Lu [P63/mmc], -0.75% uniaxial strain along [11-20] by GGA-PBEsol → density of states within about 0.2 eV of the Fermi level 1.646 states/eV per atom, mean Fermi velocity 3.017 10⁵ m/s, energy relative to the unstrained cell 0.454 meV/atom, uniaxial stress, positive in tension -0.670 GPa
BaSiP2O8 [C2/m] by r²SCAN → formation energy -2.9 eV per atom